CuAl2 (space group I4/mcm), neutral Al vacancy (V_Al), rich conditions defined by equilibrium with the elemental solids or by vacancy formation energies falling to zero, other intermetallic or compound phases disregarded; optB86b-vdW on r2SCAN geometries (remark: not checked against measurements); formation energy (Cu-rich) 1.16 eV; formation energy (Al-rich) 1.39 eV
gaseous SiH2(CF3), name: dihydrido(trifluoromethyl)silicon; PBE0-D3(BJ)//ωB97X-D3(BJ) (remark: this method's mean absolute error is over its lab check's limit); adiabatic electron affinity 2.10 eV
reaction Ti(N(CH3)2)2(NH3)Cl* → Ti(N(CH3)2)2(NH2)Cl* + H* on N/Ti-terminated TiN(100); rev-vdW-DF2 (remark: this method missed its lab check); activation barrier from the adsorbed reactant 0.56 eV
aqueous cleavage of the Si-O bond of Si(OSi(OH)3)(OH)2-OSi(OH)3 (a cluster model of SiO2) by F⁻, with 3 extra explicit water molecules and 1 M etchant, via an associative route; LC-ωPBE-D3(BJ)/SMD//B3LYP-D4 (remark: this method missed its lab check); Gibbs energy of the reactant complex relative to the separated reactants (25 °C) -7.4 kJ/mol; Gibbs energy of the first transition state relative to the separated reactants (Si-F forms, 25 °C) 37.8 kJ/mol; Gibbs energy of the intermediate relative to the separated reactants (adduct, 25 °C) 16.0 kJ/mol; Gibbs energy of the second transition state relative to the separated reactants (Si-O breaks, 25 °C) 55.4 kJ/mol; Gibbs energy of the product complex relative to the separated reactants (25 °C) 22.2 kJ/mol
polar orthorhombic (Pca21) HfO2 with Cd on 3.12% of the cation sites and compensating vacancies on 1.56% of the O sites, zero external stress, single Hf31CdO63 SQS cell, concerted ferroelectric switching by O migration across the cation layers via Pbcm; r2SCAN+rVV10; volume per cation site (at the transition state) 32.49 Å³; calculated band gap (at the transition state) 3.3 eV
FeF(CO)2 → FeF(CO) + CO (gas phase); B2GP-PLYP-D3(BJ)//ωB97X-D3(BJ) (remark: not checked against measurements; a ground state's spin is unsure; spin-contaminated); bond dissociation energy at 0 K 0.34 eV
Sb⁻ production from gas-phase SbH by electron attachment with H atom loss; CCSD(T)//ωB97X-D3(BJ) (remark: not checked against measurements); thermochemical threshold energy at 0 K 1.43 eV
an O vacancy near the interface of SiO2 on Si(001) (model 2), 0.2 Å into the amorphous SiO2 from interface 1, at a site bonded to 2 Si, Fermi level at the VBM of Si, against O2 molecules; HISS (remark: one site in one model; not converged with the cell's size; not checked against measurements); formation energy (charge +2) 7.62 eV